| compound | system | theory | remark | integrated spin density summed over all C sites [electrons] | integrated spin density summed over all Si sites [electrons] |
|---|---|---|---|---|---|
| 4H-carborundum | complex of a vacancy on the C sublattice and a vacancy on the Si sublattice, 4H phase, S = 3/2 center at the C h site and Si h site, net charge +1 e, local symmetry close to C_3v | hybrid DFT (HSE06) | a state with opposed spins is lower; not HSE06's ground state | 2.81 | 0.19 |